Calculated properties

interface of Hg0.5Cd0.5Se0.6875Te0.3125 with Ga0.125In0.875As on InAs0.9375Sb0.0625(110) | HSE06 + SOC (remark: this method failed a lab check: barrier for electrons) | barrier height for electrons going from Hg0.5Cd0.5Se0.6875Te0.3125 to Ga0.125In0.875As: -0.118 eV
CdS0.5Se0.5/Hg0.3125Cd0.6875S0.625Se0.375 on GaSb(001) | HSE06 + SOC | barrier height for electrons going from CdS0.5Se0.5 to Hg0.3125Cd0.6875S0.625Se0.375: -0.385 eV | barrier height for holes going from CdS0.5Se0.5 to Hg0.3125Cd0.6875S0.625Se0.375: -0.138 eV | calculated band gap E_g of CdS0.5Se0.5: 1.612 eV | calculated band gap E_g of Hg0.3125Cd0.6875S0.625Se0.375: 1.089 eV
interface of Ga0.1875Al0.8125P with Ga0.3125In0.6875P on AlAs0.375P0.625(001) | HSE06 + SOC | barrier height for electrons going from Ga0.1875Al0.8125P to Ga0.3125In0.6875P: 0.208 eV | barrier height for holes going from Ga0.1875Al0.8125P to Ga0.3125In0.6875P: -0.581 eV | calculated band gap E_g of Ga0.1875Al0.8125P: 2.085 eV | calculated band gap E_g of Ga0.3125In0.6875P: 1.712 eV
interface of ZnSe0.8125S0.1875 with Zn0.875Cd0.125Se0.9375Te0.0625 on GaAs(110) | HSE06 + SOC | barrier height for electrons going from ZnSe0.8125S0.1875 to Zn0.875Cd0.125Se0.9375Te0.0625: -0.060 eV | barrier height for holes going from ZnSe0.8125S0.1875 to Zn0.875Cd0.125Se0.9375Te0.0625: -0.306 eV | calculated band gap E_g of ZnSe0.8125S0.1875: 2.358 eV | calculated band gap E_g of Zn0.875Cd0.125Se0.9375Te0.0625: 1.992 eV
interface of LaGaO3 with CaTiO3 on SrTiO3(001) | a dielectric-dependent hybrid + SOC (remark: this method failed a lab check: barrier for electrons) | barrier height for electrons going from LaGaO3 to CaTiO3: -1.753 eV
In0.3125Ga0.6875As0.5625P0.4375/In0.25Al0.5625Ga0.1875P on GaAs(001) | HSE06 + SOC | barrier height for electrons going from In0.3125Ga0.6875As0.5625P0.4375 to In0.25Al0.5625Ga0.1875P: 0.039 eV | barrier height for holes going from In0.3125Ga0.6875As0.5625P0.4375 to In0.25Al0.5625Ga0.1875P: 0.592 eV | calculated band gap E_g of In0.3125Ga0.6875As0.5625P0.4375: 1.385 eV | calculated band gap E_g of In0.25Al0.5625Ga0.1875P: 2.016 eV
interface of Al0.3125Ga0.6875As0.5625Sb0.4375 with Al0.3125In0.6875As on GaAs0.375Sb0.625(001) | HSE06 + SOC | barrier height for electrons going from Al0.3125Ga0.6875As0.5625Sb0.4375 to Al0.3125In0.6875As: -0.400 eV | barrier height for holes going from Al0.3125Ga0.6875As0.5625Sb0.4375 to Al0.3125In0.6875As: 0.360 eV | calculated band gap E_g of Al0.3125Ga0.6875As0.5625Sb0.4375: 1.026 eV | calculated band gap E_g of Al0.3125In0.6875As: 0.987 eV
interface of Ga0.75In0.25Sb with InAs on AlP0.0625Sb0.9375(001) | HSE06 + SOC | barrier height for electrons going from Ga0.75In0.25Sb to InAs: -0.782 eV | barrier height for holes going from Ga0.75In0.25Sb to InAs: 0.631 eV | calculated band gap E_g of Ga0.75In0.25Sb: 0.393 eV | calculated band gap E_g of InAs: 0.243 eV
In0.5Ga0.5As/In0.5625Al0.1875Ga0.25As on InP(001) | HSE06 + SOC | barrier height for electrons going from In0.5Ga0.5As to In0.5625Al0.1875Ga0.25As: 0.135 eV | barrier height for holes going from In0.5Ga0.5As to In0.5625Al0.1875Ga0.25As: 0.095 eV | calculated band gap E_g of In0.5Ga0.5As: 0.652 eV | calculated band gap E_g of In0.5625Al0.1875Ga0.25As: 0.882 eV
interface of Hg0.5Zn0.375Mg0.125S with MgS on GaAs(001) | HSE06 + SOC | barrier height for electrons going from Hg0.5Zn0.375Mg0.125S to MgS: 1.723 eV | barrier height for holes going from Hg0.5Zn0.375Mg0.125S to MgS: 1.119 eV | calculated band gap E_g of Hg0.5Zn0.375Mg0.125S: 1.692 eV | calculated band gap E_g of MgS: 4.534 eV
interface of Zn0.125Mg0.875S0.3125Se0.6875 with Hg0.125Zn0.6875Cd0.1875Se on InP(001) | HSE06 + SOC | barrier height for electrons going from Zn0.125Mg0.875S0.3125Se0.6875 to Hg0.125Zn0.6875Cd0.1875Se: -0.899 eV | barrier height for holes going from Zn0.125Mg0.875S0.3125Se0.6875 to Hg0.125Zn0.6875Cd0.1875Se: -0.940 eV | calculated band gap E_g of Zn0.125Mg0.875S0.3125Se0.6875: 3.406 eV | calculated band gap E_g of Hg0.125Zn0.6875Cd0.1875Se: 1.566 eV
GaSb/Al0.1875Ga0.8125Sb on GaSb(110) | HSE06 + SOC | barrier height for electrons going from GaSb to Al0.1875Ga0.8125Sb: 0.133 eV | barrier height for holes going from GaSb to Al0.1875Ga0.8125Sb: 0.076 eV | calculated band gap E_g of GaSb: 0.593 eV | calculated band gap E_g of Al0.1875Ga0.8125Sb: 0.802 eV
InAs0.6875P0.3125/InAs on GaSb(110) | HSE06 + SOC | barrier height for electrons going from InAs0.6875P0.3125 to InAs: -0.088 eV | barrier height for holes going from InAs0.6875P0.3125 to InAs: -0.080 eV | calculated band gap E_g of InAs0.6875P0.3125: 0.421 eV | calculated band gap E_g of InAs: 0.253 eV
Cd0.9375Mg0.0625S0.0625Se0.9375/Zn0.5Mg0.5Se0.4375Te0.5625 on InP(001) | HSE06 + SOC | barrier height for electrons going from Cd0.9375Mg0.0625S0.0625Se0.9375 to Zn0.5Mg0.5Se0.4375Te0.5625: 1.215 eV | barrier height for holes going from Cd0.9375Mg0.0625S0.0625Se0.9375 to Zn0.5Mg0.5Se0.4375Te0.5625: -0.412 eV | calculated band gap E_g of Cd0.9375Mg0.0625S0.0625Se0.9375: 1.474 eV | calculated band gap E_g of Zn0.5Mg0.5Se0.4375Te0.5625: 2.277 eV
interface of Al0.625In0.375P with GaAs on GaAs(001) | HSE06 + SOC | barrier height for electrons going from Al0.625In0.375P to GaAs: -0.037 eV | barrier height for holes going from Al0.625In0.375P to GaAs: -0.800 eV | calculated band gap E_g of Al0.625In0.375P: 2.141 eV | calculated band gap E_g of GaAs: 1.304 eV
interface of In0.5Al0.5As0.375Sb0.625 with InAs on InAs(001) | HSE06 + SOC | barrier height for electrons going from In0.5Al0.5As0.375Sb0.625 to InAs: -0.979 eV | barrier height for holes going from In0.5Al0.5As0.375Sb0.625 to InAs: 0.284 eV | calculated band gap E_g of In0.5Al0.5As0.375Sb0.625: 0.995 eV | calculated band gap E_g of InAs: 0.300 eV